{"compound": "Mo₂Ti₂CN₃", "space_group": "Imm2, #44", "system": "(100) slab, thickness t = 7.2 Å", "method": "DFT-r2SCAN", "remark": "doubtful: it includes the strain energy of another functional's geometry", "surface energy σ [J m-2]": 2.76}
{"compound": "ZnZr2", "space_group": "I4/mmm", "system": "(101) surface, 15.8 Å film", "method": "PET-OMat-S (machine-learned potential)", "surface energy σ [J m-2]": 1.66}
{"compound": "rock-salt PbTe", "space_group": "Fm-3m", "system": "(001) surface, 16.1 Å film", "method": "DFT-r2SCAN", "remark": "doubtful: it includes the strain energy of another functional's geometry", "surface energy σ [J m-2]": 0.22}
{"compound": "CoNiAl2", "space_group": "P4/mmm", "system": "(110) surface, 4.0 Å film", "method": "MEAM (force field)", "surface energy σ [J m-2]": 1.34}
{"compound": "MgSnO2", "space_group": "P21/m", "system": "(010) surface, 7.0 Å film", "method": "DFT-r2SCAN", "remark": "doubtful: it includes the strain energy of another functional's geometry", "surface energy σ [J m-2]": 0.86}
{"compound": "ordered In₀.₅Al₀.₅N", "space_group": "Pna2₁, #33", "system": "(010) slab, thickness t = 10.0 Å", "method": "DFT-PBEsol", "surface energy σ [J m-2]": 1.88}
{"compound": "FeNi", "space_group": "Cccm, #66", "system": "(001) slab, thickness t = 3.7 Å", "method": "DFT-PBE", "surface energy σ [J m-2]": 2.25}
{"compound": "CoTiZrSi₂", "space_group": "I-4m2, #119", "system": "(100) slab, thickness t = 7.5 Å", "method": "PET-OMat-S (machine-learned potential)", "surface energy σ [J m-2]": 1.86}